Task: estimate the DFT (PBEsol) result for LuZr2N3 (No. 164).
Answer: enthalpy of formation -2.0 eV per atom